amorphous SiO2 surface at a coverage of 4.1 OH per nm², Zr atom (in C2H6NZr; bonded to N, and to 4 O of the surface) of the adsorbed product of the step O-H* + (O)2Zr(NMe2)2* → (O)3Zr(NMe2)* + HNMe2 (earlier: Zr(NMe2)4 binds at O-H and loses NMe2 as HNMe2, then the grafted group loses NMe2 as HNMe2 to another O-H), adsorption density 0.69 nm⁻²; r²SCAN+rVV10 (remark: one small patch, and a learned potential made the glass; the surface is metastable, as it has a lower form; the product may have lower forms); bond length Zr-N: 1.99 Å; shortest bond length Zr-O (to the surface): 2.03 Å; longest bond length Zr-O (to the surface): 2.36 Å; height above the adsorbate-free surface's top heavy atom: 0.1 Å